Calculated properties

Crystal & Symmetry & Case & Theory & Remark & Result \\
\hline
adsorbate-free Cu2O(111) & - & etch step CH2F2(g) → CH2F (on 1 Cu) + F (on 1 Cu), with the surface's Cu-Cu and Cu-Cu formed (CH2F2 breaking its C-F bond), 1.24 nm² surface cell & HSE06-D3(BJ)//r2SCAN+rVV10 & not checked against measurements; the surface is metastable, as it has a lower form & binding energy of the reactant to the surface (negative if bound) -0.37 eV; product energy relative to the separated reactants 0.72 eV \\
P42/nmc tetragonal HfO2:(Sc,H), Sc on 6.25% of cation sites, H on 3.12% of anion sites & - & cell and ions relaxed to zero stress, single Hf30Sc2O62H2 SQS cell & GGA-PBEsol & the same calculation in r2SCAN+rVV10 missed its lab check; the cell is held, and may deform if free & mean static dielectric constant at fixed strain 64.4; smallest principal component of the clamped static dielectric tensor 19.4; median principal value of the static relative permittivity tensor, constant strain 83.6; maximum principal value of the clamped static dielectric tensor (constant strain) 90.2 \\
near-surface S out-diffusion in Ru(10-11) & - & 1.5 S atoms/nm², from the most stable site 2.15–4.3 Å below the surface to the most stable surface site & r2SCAN+rVV10 + harmonic transition-state theory on rescaled rev-vdW-DF2 geometries and vibrations & not checked against measurements; a host atom moved far off its site; the saddle leads to a state with a displaced host atom & lg(k/s⁻¹) at 200 °C 8.2; lg(k/s⁻¹) at 300 °C 9.1; lg(k/s⁻¹) at 400 °C 9.7 \\
slab model of the orthorhombic Pca21 ZrO2 (111) surface (free-standing, 6 cation layers) & - & polarization axis c, 1×2 in-plane supercell with 2 OH⁻ bound to the positively poled face and 2 H⁺ to the negatively poled face, 1 Si replacing Zr per 92 Å² in the latter's outermost cation layer & r2SCAN on r2SCAN+rVV10 geometries & not checked against measurements & energy of solution of silicon from α-cristobalite, releasing monoclinic ZrO2 0.679 eV per Si \\
ordered AlSb0.75As0.25 & P-43m, #215 & Ti(Al) center, ordered alloy & r2SCAN+rVV10 & - & distance between Ti and its nearest neighbor As in the +1 charge state 2.52 angstrom; titanium displacement from the lattice site in the +1 charge state 0.11 angstrom; distance between Ti and its nearest neighbor As in the 0 charge state 2.54 angstrom; titanium displacement from the lattice site in the 0 charge state 0.17 angstrom; distance between Ti and its nearest neighbor As in the -1 charge state 2.58 angstrom; titanium displacement from the lattice site in the -1 charge state 0.12 angstrom \\
otherwise clean Si(001)-(2×1) with one subsurface Ge atom directly below the reaction site & - & reaction SiH2Cl* → SiH2* + Cl* (decomposition of an adsorbed fragment; the group's Cl moves to a surface Si atom that is three or more bonds from its site, and its Si atom bonds to a surface Si atom that is two bonds from its site) at the two atoms of one dimer (Si-SiH2Cl and Si-Cl), 2.36 nm² surface cell & r2SCAN+rVV10 & not checked against measurements; a state with two lone dangling bonds may have a lower, spin-polarized form; the reference surface relaxed to a lower form & reaction energy -0.62 eV \\
bilayer of α-In2Se3-type In2S3 (fourfold side down) on α-In2Se3-type In2S3 (fourfold side up) midway between AcBbA BcCaB and AcBbA CaAbC stacking & - & anion sites in capitals, lowest plane first, at a biaxial strain of -4% & r2SCAN+rVV10 & not checked against measurements; a layer's own planes slip at some shifts, so it may keep its form only by symmetry & ΔE_stack vs. AcBbA BcCaB 15.07 meV per unit cell; spacing of the atomic planes bounding the van der Waals gap 3.200 angstrom \\
β2(2×4) reconstruction of otherwise bare GaAs(001) & - & reaction AsH2C(CH3)3(g) + CH3* → AsHC(CH3)3* + CH4(g) (exchange with a surface group; the molecule's H atom bonds to the surface group's C atom, and the rest of the molecule stays on the surface) at a surface Ga atom at the trench's edge, H* on an As next to the site, 2.55 nm² cell & r2SCAN+rVV10 & - & d(H–C) at the TS (bond formed) 1.40 angstrom; R(As-H) in the transition-state geometry, bond broken 1.89 angstrom; R(Ga-C) in the transition-state geometry, bond broken 2.18 angstrom; lower limit of the transition-state imaginary frequency 1155 cm⁻¹ \\
F-covered Ir(100) at a coverage of 10.2 F atoms/nm², starting from the clean surface & - & 1.18 nm² surface cell & r2SCAN+rVV10 & from a provisional projection & mean F-Ir ICOHP for added fluorine bonded to 2 Ir -2.29 eV; ICOBI-derived mean bond order of F–Ir bonds formed by added F having 2 Ir in the first coordination shell 0.25 \\
Ti & P63/mmc & free-standing 0.67 nm thick (10-11) film, 6 atomic layers, both faces Ti-terminated and cut 0.37 Å above the next layer & RPBE on rescaled r2SCAN geometries & this method missed its lab check on elements' work functions & work function 3.95 eV \\
amorphous In-Zn-O with In:Zn = 2:1 & - & O atom (bonded to 3 In; to 4 In without the defect; 2.35 Å from the defect) at an O vacancy (charge +2; the missing O was bonded to 3 In and 1 Zn; nearest metals In at 2.3 Å, In at 2.5 Å, In at 2.6 Å, In at 2.8 Å and Zn at 2.9 Å) & LAK on r2SCAN geometries & such values missed their lab check; a learned potential made the glass; includes a lasting rearrangement of the glass & ¹⁷O quadrupolar coupling constant C_Q 6.21 MHz \\
monoclinic hafnia & P21/c, #14 & Si(Hf)–S(O) complex, charge +1, spin 1/2, on the O site with 4 Hf at a mean 2.20 Å, about C1 symmetry, nucleus: S with 1 Si at 2.18 Å, 1 O at 2.35 Å and 3 Hf at 2.57 to 2.76 Å, part of the defect and with the most spin & DD-PBE0 on HSE06 geometries & this charge is never the stable one; the sign means little, as η is near 1 & ³³S nuclear quadrupole coupling constant -25.8 MHz \\
the aqueous equilibrium [Cu(H2O)4]⁺ + C7H3NO4²⁻ ⇌ [Cu(C7H3NO4)(H2O)2]⁻ + 2 H2O & - & ligand, in any protonation state: dipicolinate & r2SCAN-D4/SMD//B3LYP-D4 with 12 explicit outer waters & the same calculation in ωB97M-V/SMD missed its lab check; the method's mean absolute error on like measurements is 2.9 log units; a structure keeps a stray imaginary mode & lg K for complex formation at 25 °C 11.8 \\
amorphous In-Zn-O with In:Zn = 1:3 & - & O atom (bonded to 2 In and 2 Zn; 3.91 Å from the defect) at an O vacancy with one H 3.9 Å away (charge -1; as H on metal; the missing O was bonded to 1 In and 3 Zn; the metals nearest to the vacant site are Zn at 1.5 Å, Zn at 1.7 Å, Zn at 1.8 Å, Zn at 2.6 Å and Zn at 2.9 Å) & r2SCAN meta-GGA & such values missed their lab check; a learned potential made the glass; metals trap two of the electrons, and in HSE06 such forms are almost never as stable as charge +1; the sign means little, as η is near 1 & ¹⁷O quadrupolar coupling constant C_Q -2.15 MHz; quadrupolar asymmetry parameter η_Q 0.96 \\
amorphous Ga-Zn-O with Ga:Zn = 5:1 & - & Ga atom (neighbours O at 1.79, 1.83, 1.87 and 1.89 Å; nearest metal Ga at 3.05 Å; 4.66 Å from the defect) at an O vacancy holding one H (charge 0; as H on metal; the missing O was bonded to 3 Ga; nearest metals Ga at 1.6 Å, Ga at 1.7 Å, Ga at 2.3 Å, Ga at 3.3 Å and Ga at 3.4 Å) & r2SCAN meta-GGA & a learned potential made the glass; this form is never the stable one in HSE06 & s-like net spin within the atom's PAW radius 0.003 electrons; atomic p spin population (PAW sphere) 0.002 electrons; d-orbital spin population in the atom's PAW sphere 0.000 electrons \\
ordered inverse spinel zinc orthostannate & P4122, #91 & P(i) center & DD-RSH-CAM & this charge state isn't settled & distance between P and its nearest neighbor O in the +5 charge state 1.52 angstrom; distance between P and its nearest neighbor O in the +3 charge state 1.56 angstrom; distance between P and its nearest neighbor O in the +1 charge state 1.57 angstrom \\
amorphous Ga-Zn oxide (Ga:Zn = 2:1) & - & O atom (bonded to 1 Ga and 3 Zn; 2.86 Å from the defect) at interstitial H (charge -1; as H on metal; nearest metals Zn at 1.6 Å, Ga at 1.8 Å, Ga at 2.9 Å, Zn at 3.1 Å and Zn at 3.2 Å) & r2SCAN meta-GGA & such values missed their lab check; a learned potential made the glass; usually not the lowest form at this charge & ¹⁷O quadrupolar coupling constant C_Q -1.56 MHz; quadrupolar asymmetry parameter η_Q 0.05 \\
amorphous In-Zn-O with In:Zn = 1:2 & - & Zn atom (bonded to 4 O; 4.00 Å from the defect) at interstitial H (charge -1; as H on metal; nearest metals Zn at 1.6 Å, In at 2.2 Å, Zn at 2.4 Å, Zn at 3.1 Å and In at 3.3 Å) & r2SCAN meta-GGA & not checked against measurements; a learned potential made the glass; usually not the lowest form at this charge; without the cell's charged background, about 0.2 eV higher per unit of positive charge; with the core hole its sign may differ & initial-state Zn 1s binding energy relative to the average for zinc in the defect-free film -0.10 eV; initial-state Zn 1s core-level shift (CLS) from the same atom's binding energy in the pristine structure -0.16 eV \\
BN & F-43m & Si on B's site, charge 0, spin 1/2, about C3v symmetry, nucleus: N with 4 B at 1.57 Å, 2.99 Å from the atom with the most spin, mean of 3 alike & HSE06 hybrid DFT & this charge is never the stable one; the cell is far too small for this state & nitrogen-14 hyperfine interaction tensor eigenvalue closest to zero 18.0 MHz; intermediate-magnitude principal value of the ¹⁴N hyperfine tensor 18.0 MHz; ¹⁴N hyperfine A-tensor eigenvalue with the largest absolute value 18.1 MHz; core polarisation term of the ¹⁴N isotropic HFCC 0.46 MHz \\
wurtzite AlN(0001) thin-film capacitor with its top and bottom W(110) electrodes shorted together & - & 8 cation planes thick, bcc W strained to fit the film, abrupt single-domain model, polarized from bottom to top, with one N vacancy in the layer of cation plane 3 from the bottom, one per 42 Å², neutral cell, planes counted from the interface that the polarization points away from & r2SCAN+rVV10 & not checked against measurements & mean net Bader charge on the cations of cation layer 7 2.39 e; mean net Bader charge on the cations of cation layer 8 2.18 e \\
hydrogen-passivated germanium (110) surface outside the reaction site & - & reaction I* + H* → HI(g) (recombinative desorption) at two bonded surface atoms (Ge-I and Sn-H), 1.36 nm² surface cell & transition-state theory on RPBE//r2SCAN+rVV10 & r2SCAN+rVV10 missed its lab check on barriers & log10(k/s⁻¹) at 300 °C 2.0; log10(k/s⁻¹) at 400 °C 3.7; log10(k/s⁻¹) at 500 °C 4.9 \\
hydroxyl-covered hexagonal La2O3(0001) bearing 10.0 OH groups per square nanometer & - & N atom (in C7H11HfN; bonded to 2 C and Hf; accepting 2 H bonds from O) of the adsorbed product of the step O-H* + O-Hf(C5H5)(NMe2)2* → (O)2Hf(C5H5)(NMe2)* + HNMe2 (earlier: HfCp(NMe2)3 binds at O-H and loses NMe2 as HNMe2), adsorbed at a surface density of 0.83 × 10¹⁴ per cm² & HSE06 ΔSCF on r2SCAN+rVV10 geometries & its lab check passed, but had no case like this; one of several forms of this termination; the surface is metastable, as it has a lower form; the product may have lower forms; a little less sure, as it converged slowly & E_B(N 1s) (adsorbate-free surface E_vac = 0, calibrated to one experimental line) 402.01 eV \\
amorphous In-Ga-Zn-O (In:Ga:Zn = 3:1:2) & - & O atom (bonded to 3 In and 1 Ga; 3.52 Å from the defect) at an O vacancy holding one H (charge -1; as H on metal; the missing O was bonded to 1 In, 1 Ga and 2 Zn; nearest metals Ga at 2.0 Å, Zn at 2.1 Å, Zn at 2.1 Å, In at 2.5 Å and Ga at 3.3 Å) & r2SCAN meta-GGA & such values missed their lab check; a learned potential made the glass; it may ionize in a larger cell; metals trap two of the electrons, and in HSE06 such forms are almost never as stable as charge +1 & ¹⁷O quadrupolar coupling constant C_Q -1.43 MHz; quadrupolar asymmetry parameter η_Q 0.25 \\
polar orthorhombic ZrO2 (space group 29) with cation-site Er at 6.25% and compensating O vacancies on 1.56% of the O sublattice & - & -2% biaxial strain relative to the polar phase's (001) plane, lowest-energy orientation for this phase, one Zr30Er2O63 SQS cell & r2SCAN meta-GGA & not checked against measurements & shortest pseudocubic lattice parameter 4.985 angstrom; median of the three pseudocubic lattice parameters 5.189 angstrom; longest pseudocubic lattice parameter 5.318 angstrom \\